First-principles data

We ran mBEEF on MgPt2Ni (space group P4/mmm) (spins alternating (001) planes) (remark: doubtful: it includes the strain energy of another functional's geometry) and found that its ΔE relative to the ferromagnetic (FM) start is 9.12 meV per Ni atom. We ran PET-OMat-S (machine-learned potential) on orthorhombic Al2NZn (space group No. 63) and found that its E_f is -0.36 eV per atom. We ran r²SCAN on orthorhombic AgBaNaSe2 (space group No. 67) and found that its incompressibility is 37 GPa. When monoclinic Al5Co2Cu2Ir (space group No. 12) is calculated with MACE-MPA-0 (machine-learned potential), the softest optical mode frequency at q = 0 (negative if unstable) is 81.93 cm⁻¹. When cubic I6K2Mn (space group No. 225) is calculated with PBEsol+SOC, the largest local magnetic moment (spin contribution) is 3.359 μ_B and the maximum absolute site-resolved orbital moment m_orb is 0.095 μ_B. When tetragonal Ag3Ba2LiSn4 (space group No. 115) is calculated with PET-OMat-S (machine-learned potential), the E_f is -0.43 eV per atom. We ran r²SCAN on cubic Co2Ta (space group No. 227) (-1.5% uniaxial strain parallel to [111]) and found that its density of states N(E) averaged over approximately EF ± 0.2 eV is 0.843 states/eV per atom, its spin polarization ratio near the Fermi energy is 14.36 % and its largest local magnetic moment (spin contribution) is 1.418 μ_B. When MgCd2SSe2 (space group Cm) is calculated with HSE, the ρ_calc is 4.528 g/cm3, the mean NN distance is 2.528 Å, the lattice parameter along the a axis is 14.02 Å, the unit-cell edge length b is 4.242 Å, the c-axis lattice parameter is 5.981 Å and the interaxial angle β in the conventional cell is 115.1 degrees.